Calculated properties

According to DFT (r2SCAN), Ag1 Ba1 Ga1 Sn2 (#119) has a mass density of 6.73 g/cc. At the r2SCAN+U level, CuCoF4 (I4/mcm) (remark: elastically unstable) shows a mass density of 5.21 g/cc. According to DFT (r2SCAN), Sr5Ca3 (Cmmm) has a mass density of 2.26 g/cc. At the DFT (r2SCAN) level, Ba1 Ga2 Pd1 Zn1 (#119) shows a mass density of 6.83 g/cc. According to DFT (r2SCAN), Ba2InAlO5 (P63/mmc) has a mass density of 5.61 g/cc. According to DFT (r2SCAN), Ag1 Ce3 Ge1 S7 (#173) has a mass density of 5.01 g/cc. Experimentally, PbSe (cubic, Fm-3m) has a density of 8.15 g/cm³. At the r2SCAN+rVV10 level, lead selenide (PbSe) (#139) (remark: elastically unstable) shows a mass density of 7.69 g/cc. According to r2SCAN+U, CrSO4 (Cmcm) has a mass density of 3.40 g/cc. At the r2SCAN+rVV10 level, BaAgN (C2/m) shows a mass density of 6.16 g/cc. At the DFT (r2SCAN) level, Ba2 Cu1 Hg1 O5 Tl1 (#107) shows a mass density of 7.75 g/cc. At the DFT (r2SCAN) level, O4 Ta1 Zr1 (#109) shows a mass density of 7.55 g/cc. According to r2SCAN+U, Sr3CoPtO6 (C2/c) has a mass density of 6.80 g/cc.